Formula & Case & Theory & min. Cl-Ir bond length (to surface) [Å] & Distance from Cl to the farthest surface Ir atom bonded to it [Å] & Height relative to the topmost heavy atom of the surface before adsorption [Å] \\
\hline
bare Ir(111) slab & Cl atom (bonded to 3 Ir of the surface) of adsorbed atomic Cl, at a coverage of 0.98/nm² & r2SCAN+rVV10 & 2.47 & 2.48 & 1.9 \\